First-principles data

Compound, Case, Theory, Remark, E_ads of the molecule (negative = bound) [eV]
clean ruthenium (0001) surface, "tricarbonyl(trimethylenemethane)ruthenium adsorbed on a full inhibitor layer of (3-aminopropyl)triethoxysilane (bound by APTES → SiC9H22NO3* + ½ H2; 1.3 per nm²), less one molecule per cell,, 1.57 nm² cell", optB88-vdW//r2SCAN+rVV10, not checked against measurements, -0.89
amorphous SiO2 with 4.1 OH/nm², "tricarbonyl(trimethylenemethane)ruthenium adsorbed on a full inhibitor layer of 1,3-diisopropylimidazol-2-ylidene (bound by IiPr + H* → C9H17N2*; 0.7 per nm²), 1.45 nm² cell", r2SCAN+rVV10, not checked against measurements; one patch of a glass that a learned potential made; the slab has a lower form, -0.68
monoclinic HfO2(-111) chlorinated to 2.3 Cl/nm² at terminal sites and 6.9 Cl/nm² at bridging sites, "tetrakis(tert-butoxo)hafnium adsorbed, 1.31 nm² cell", rev-vdW-DF2//r2SCAN+rVV10, not checked against measurements; includes the strain of a crowded layer, -0.87
bare TiN(100), "MoCl5 adsorbed on a full inhibitor layer of 2,2,6,6-tetramethyl-3,5-heptanedione (enol) (bound by Hthd → C11H19O2* + ½ H2; 1.7 per nm²), less one molecule per cell,, 1.78 nm² cell", optB88-vdW//r2SCAN+rVV10, not checked against measurements; its electronic state is in doubt, -6.12
clean tungsten (110) surface, "tetrakis(dimethylamido)hafnium adsorbed on a full inhibitor layer of tris(dimethylamino)(methyl)silane (bound by SiMe(NMe2)3 → SiC5H15N2* + C2H6N*; 1.3 per nm²), less one molecule per cell,, 1.48 nm² cell", rev-vdW-DF2//r2SCAN+rVV10, not checked against measurements, -1.65
clean copper (111) surface, "bis(ethylcyclopentadienyl)ruthenium adsorbed on a full inhibitor layer of 1,2,4-triazole (bound by triazole → C2H2N3* + ½ H2; 5.4 per nm²), 1.48 nm² cell", r2SCAN+rVV10, not checked against measurements, -0.76
"bare NiSi(010), in the setting Pnma, whose b is the shortest axis", "bis(ethylcyclopentadienyl)ruthenium adsorbed on a full inhibitor layer of aniline (bound by aniline → C6H6N* + H*; 2.7 per nm²), less one molecule per cell,, 1.13 nm² cell", optB88-vdW//r2SCAN+rVV10, not checked against measurements; crowded by its periodic images; the slab has a lower form, -1.49
clean molybdenum (110) surface, "H2 adsorbed on a full inhibitor layer of N,N-dimethylaniline (bound by PhNMe2 → C8H10N* + ½ H2; 2.0 per nm²), 1.54 nm² cell", RPBE//r2SCAN+rVV10, r2SCAN+rVV10 missed its lab check on layers' densities and losses, 0.04
"amorphous Si3N4 with 4.3 NH2 and 4.3 NH per nm², carrying the product of N-H* + Ru(cymene)(chd) → N-Ru(cymene)(chd·H)*", "H2 adsorbed, 1.16 nm² cell", optB88-vdW//r2SCAN+rVV10, not checked against measurements; one patch of a glass that a learned potential made; the reference surface relaxed to a lower form; the slab has a lower form, -0.14